- amorphous Hf₂₂.₉Ba₁₃.₃Sc₁.₉O₆₁.₉: r2SCAN+rVV10 (remark: a learned potential made the glass) harmonic specific heat at 100 K 0.140 J g⁻¹ K⁻¹, harmonic specific heat at 150 K 0.194 J g⁻¹ K⁻¹, harmonic specific heat at 200 K 0.235 J g⁻¹ K⁻¹, harmonic specific heat at 250 K 0.265 J g⁻¹ K⁻¹, harmonic specific heat at 300 K 0.286 J g⁻¹ K⁻¹, harmonic specific heat at 400 K 0.312 J g⁻¹ K⁻¹
- amorphous Hf₂₀.₉Sr₁₈.₆O₆₀.₅: r2SCAN+rVV10 (remark: a learned potential made the glass) harmonic specific heat at 100 K 0.154 J g⁻¹ K⁻¹, harmonic specific heat at 150 K 0.216 J g⁻¹ K⁻¹, harmonic specific heat at 200 K 0.261 J g⁻¹ K⁻¹, harmonic specific heat at 250 K 0.294 J g⁻¹ K⁻¹, harmonic specific heat at 300 K 0.317 J g⁻¹ K⁻¹, harmonic specific heat at 400 K 0.345 J g⁻¹ K⁻¹
- amorphous gallium-germanium-arsenic-selenium (12 at.% Ga, 11 at.% Ge, 28 at.% As and 49 at.% Se): r2SCAN+rVV10 (remark: a learned potential made the glass) harmonic specific heat at 500 K 0.321 J g⁻¹ K⁻¹, harmonic specific heat at 600 K 0.323 J g⁻¹ K⁻¹
- amorphous Si50B44P6 oxide: r2SCAN+rVV10 (remark: a learned potential made the glass) harmonic specific heat at 500 K 1.05 J g⁻¹ K⁻¹, harmonic specific heat at 600 K 1.13 J g⁻¹ K⁻¹
- amorphous In82W18 oxide: r2SCAN+rVV10 (remark: a learned potential made the glass) harmonic specific heat at 500 K 0.400 J g⁻¹ K⁻¹, harmonic specific heat at 600 K 0.412 J g⁻¹ K⁻¹
- amorphous cobalt-niobium-boron (78 at.% Co, 15 at.% Nb and 7 at.% B): DFT-r2SCAN (remark: a learned potential made the glass) harmonic specific heat at 100 K 0.221 J g⁻¹ K⁻¹, harmonic specific heat at 150 K 0.296 J g⁻¹ K⁻¹, harmonic specific heat at 200 K 0.336 J g⁻¹ K⁻¹, harmonic specific heat at 250 K 0.359 J g⁻¹ K⁻¹, harmonic specific heat at 300 K 0.373 J g⁻¹ K⁻¹, harmonic specific heat at 400 K 0.388 J g⁻¹ K⁻¹
- amorphous antimony-tellurium-selenium-sulfur (39 at.% Sb, 14 at.% Te, 28 at.% Se and 19 at.% S): r2SCAN+rVV10 (remark: a learned potential made the glass) harmonic specific heat at 500 K 0.262 J g⁻¹ K⁻¹, harmonic specific heat at 600 K 0.264 J g⁻¹ K⁻¹
- amorphous Si₃₃.₄Ca₄.₁O₄₅.₆N₁₆.₉: r2SCAN+rVV10 (remark: a learned potential made the glass) harmonic specific heat at 500 K 0.948 J g⁻¹ K⁻¹, harmonic specific heat at 600 K 1.01 J g⁻¹ K⁻¹
- amorphous Bi₂₀.₉Pb₁₅.₁Zr₅.₉O₅₈.₂: r2SCAN+rVV10 (remark: a learned potential made the glass; the cells have voids) harmonic specific heat at 100 K 0.133 J g⁻¹ K⁻¹, harmonic specific heat at 150 K 0.174 J g⁻¹ K⁻¹, harmonic specific heat at 200 K 0.203 J g⁻¹ K⁻¹, harmonic specific heat at 250 K 0.222 J g⁻¹ K⁻¹, harmonic specific heat at 300 K 0.236 J g⁻¹ K⁻¹, harmonic specific heat at 400 K 0.252 J g⁻¹ K⁻¹
- amorphous Si₂₀.₂La₅.₆Ti₅.₂B₃.₈O₆₅.₁: r2SCAN+rVV10 (remark: a learned potential made the glass) harmonic specific heat at 100 K 0.236 J g⁻¹ K⁻¹, harmonic specific heat at 150 K 0.354 J g⁻¹ K⁻¹, harmonic specific heat at 200 K 0.449 J g⁻¹ K⁻¹, harmonic specific heat at 250 K 0.528 J g⁻¹ K⁻¹, harmonic specific heat at 300 K 0.593 J g⁻¹ K⁻¹, harmonic specific heat at 400 K 0.690 J g⁻¹ K⁻¹
- amorphous Si₂₈.₅B₅.₈O₆₅.₇: r2SCAN+rVV10 (remark: a learned potential made the glass; the cells have voids) harmonic specific heat at 100 K 0.272 J g⁻¹ K⁻¹, harmonic specific heat at 150 K 0.420 J g⁻¹ K⁻¹, harmonic specific heat at 200 K 0.548 J g⁻¹ K⁻¹, harmonic specific heat at 250 K 0.657 J g⁻¹ K⁻¹, harmonic specific heat at 300 K 0.750 J g⁻¹ K⁻¹, harmonic specific heat at 400 K 0.896 J g⁻¹ K⁻¹
- amorphous Ta₁₂.₈Hf₉Al₅.₁Zr₅.₁O₆₇.₉: r2SCAN+rVV10 (remark: a learned potential made the glass) harmonic specific heat at 100 K 0.131 J g⁻¹ K⁻¹, harmonic specific heat at 150 K 0.199 J g⁻¹ K⁻¹, harmonic specific heat at 200 K 0.253 J g⁻¹ K⁻¹, harmonic specific heat at 250 K 0.294 J g⁻¹ K⁻¹, harmonic specific heat at 300 K 0.325 J g⁻¹ K⁻¹, harmonic specific heat at 400 K 0.366 J g⁻¹ K⁻¹
- amorphous Zn₂₅.₇Ga₁₄.₂Si₄.₄O₅₅.₈: r2SCAN+rVV10 (remark: a learned potential made the glass) harmonic specific heat at 100 K 0.233 J g⁻¹ K⁻¹, harmonic specific heat at 150 K 0.333 J g⁻¹ K⁻¹, harmonic specific heat at 200 K 0.410 J g⁻¹ K⁻¹, harmonic specific heat at 250 K 0.468 J g⁻¹ K⁻¹, harmonic specific heat at 300 K 0.511 J g⁻¹ K⁻¹, harmonic specific heat at 400 K 0.568 J g⁻¹ K⁻¹
- amorphous gallium-silicon-tellurium-selenium (20 at.% Ga, 34 at.% Si, 30 at.% Te and 16 at.% Se): r2SCAN+rVV10 (remark: a learned potential made the glass) harmonic specific heat at 500 K 0.323 J g⁻¹ K⁻¹, harmonic specific heat at 600 K 0.327 J g⁻¹ K⁻¹
- amorphous Hf₁₆.₇Ta₁₄.₂O₆₉: r2SCAN+rVV10 (remark: a learned potential made the glass) harmonic specific heat at 100 K 0.119 J g⁻¹ K⁻¹, harmonic specific heat at 150 K 0.175 J g⁻¹ K⁻¹, harmonic specific heat at 200 K 0.220 J g⁻¹ K⁻¹, harmonic specific heat at 250 K 0.254 J g⁻¹ K⁻¹, harmonic specific heat at 300 K 0.279 J g⁻¹ K⁻¹, harmonic specific heat at 400 K 0.312 J g⁻¹ K⁻¹
- amorphous In₁₃.₈Mg₁₁.₄Sn₉.₁Hf₅.₁O₆₀.₆: r2SCAN+rVV10 (remark: a learned potential made the glass) harmonic specific heat at 500 K 0.465 J g⁻¹ K⁻¹, harmonic specific heat at 600 K 0.480 J g⁻¹ K⁻¹
- amorphous Zn₃₂.₇Sn₁₁.₅O₅₅.₈: r2SCAN+rVV10 (remark: a learned potential made the glass) harmonic specific heat at 500 K 0.517 J g⁻¹ K⁻¹, harmonic specific heat at 600 K 0.531 J g⁻¹ K⁻¹
- amorphous SiBN:H (10 at.% Si, 52 at.% B, 21 at.% N and 17 at.% H, mass density 1.729 g cm⁻³): r2SCAN+rVV10 (remark: a learned potential made the glass) harmonic specific heat at 500 K 1.48 J g⁻¹ K⁻¹, harmonic specific heat at 600 K 1.62 J g⁻¹ K⁻¹
- amorphous Si65Al30Y5 oxynitride with 55% N: r2SCAN+rVV10 (remark: a learned potential made the glass) harmonic specific heat at 100 K 0.199 J g⁻¹ K⁻¹, harmonic specific heat at 150 K 0.349 J g⁻¹ K⁻¹, harmonic specific heat at 200 K 0.483 J g⁻¹ K⁻¹, harmonic specific heat at 250 K 0.597 J g⁻¹ K⁻¹, harmonic specific heat at 300 K 0.692 J g⁻¹ K⁻¹, harmonic specific heat at 400 K 0.833 J g⁻¹ K⁻¹
- amorphous Ta₂₁.₃Zr₆.₈Nb₁.₅O₇₀.₅: r2SCAN+rVV10 (remark: a learned potential made the glass) harmonic specific heat at 500 K 0.382 J g⁻¹ K⁻¹, harmonic specific heat at 600 K 0.396 J g⁻¹ K⁻¹
- amorphous titanium-lanthanum-niobium (55 at.% Ti, 27 at.% La and 18 at.% Nb): DFT-r2SCAN (remark: a learned potential made the glass; the alloy has partly unmixed) harmonic specific heat at 500 K 0.304 J g⁻¹ K⁻¹, harmonic specific heat at 600 K 0.306 J g⁻¹ K⁻¹
- amorphous Ta₂₂.₉Ti₄.₆Ba₃.₁O₆₉.₅: r2SCAN+rVV10 (remark: a learned potential made the glass) harmonic specific heat at 100 K 0.139 J g⁻¹ K⁻¹, harmonic specific heat at 150 K 0.202 J g⁻¹ K⁻¹, harmonic specific heat at 200 K 0.250 J g⁻¹ K⁻¹, harmonic specific heat at 250 K 0.287 J g⁻¹ K⁻¹, harmonic specific heat at 300 K 0.315 J g⁻¹ K⁻¹, harmonic specific heat at 400 K 0.352 J g⁻¹ K⁻¹
- amorphous Sn₂₄.₂Zn₁₃.₆O₆₂.₁: r2SCAN+rVV10 (remark: a learned potential made the glass) harmonic specific heat at 100 K 0.175 J g⁻¹ K⁻¹, harmonic specific heat at 150 K 0.257 J g⁻¹ K⁻¹, harmonic specific heat at 200 K 0.320 J g⁻¹ K⁻¹, harmonic specific heat at 250 K 0.368 J g⁻¹ K⁻¹, harmonic specific heat at 300 K 0.402 J g⁻¹ K⁻¹, harmonic specific heat at 400 K 0.446 J g⁻¹ K⁻¹
- amorphous IZO (In:Zn = 95:5): r2SCAN+rVV10 (remark: a learned potential made the glass) harmonic specific heat at 100 K 0.168 J g⁻¹ K⁻¹, harmonic specific heat at 150 K 0.241 J g⁻¹ K⁻¹, harmonic specific heat at 200 K 0.296 J g⁻¹ K⁻¹, harmonic specific heat at 250 K 0.336 J g⁻¹ K⁻¹, harmonic specific heat at 300 K 0.363 J g⁻¹ K⁻¹, harmonic specific heat at 400 K 0.397 J g⁻¹ K⁻¹